Calculated properties

Compound & System & Functional & Remark & Surface reaction barrier starting from the adsorbed state [eV] \\
\hline
a-HfO2 with an OH site density of 6.7 sites/nm² & reaction O-H* + Hf(NEtMe)4 → O-Hf(NEtMe)3* + HNEtMe (Hf(NEtMe)4 = tetrakis(ethylmethylamido)hafnium) at a full inhibitor layer of ethanol (bound by EtOH + OH* → C2H5O* + H2O; 5.9 per nm²), slab cell with a surface area of 1.19 nm² & optB88-vdW//r2SCAN+rVV10 & not checked against measurements; a lower path may exist; crowded by its periodic images; from a constrained structure, not a true saddle; one patch of a glass that a learned potential made & 5.54 \\